{"compound": "Mg2TaN3", "space_group": "#44", "method": "GGA-PBE", "magnetic moment per atom [μB per atom]": 0.0}
{"compound": "Mg3NF3", "space_group": "#221", "method": "GGA-PBE", "magnetic moment per atom [μB per atom]": 0.0}
{"compound": "MgGaSe2Br", "space_group": "#122", "method": "r2SCAN+rVV10", "V/N [A^3/atom]": 26}
{"compound": "MgBe2O3", "space_group": "Cmc21", "method": "r²SCAN", "theoretical E_gap [eV]": 6.2}
{"compound": "rhombohedral BiFeO3", "space_group": "R3c", "method": "r²SCAN", "crystallographic density Dx [g/cm3]": 8.34, "signed distance to the hull of all other phases (positive above) [meV/atom]": 8, "cohesion energy [eV atom⁻¹]": 4.57, "expt.": "density 8.33 g/cm³ (rhombohedral R3c, powder, X-ray density, XRD Rietveld)"}
{"compound": "CsScCl3", "space_group": "P63/mmc", "method": "r²SCAN", "bulk modulus B [GPa]": 19}
{"compound": "Ba2ScOsO6", "space_group": "Fm-3m", "method": "r²SCAN", "first-step gravimetric CO2 capacity [%]": 10.9}
{"compound": "Tm2Mn2O7", "space_group": "Fd-3m", "method": "r2SCAN+U", "crystallographic density Dx [g/cm3]": 7.88, "signed distance to the hull of all other phases (positive above) [meV/atom]": -59}